Simulation summary

With DFT-r2SCAN, we obtain for Hf₅Ga [Cmmm] an average atomic basin volume of hafnium from Bader analysis of 20.2 Å3 and an average atomic basin volume of gallium from Bader analysis of 23.4 Å3.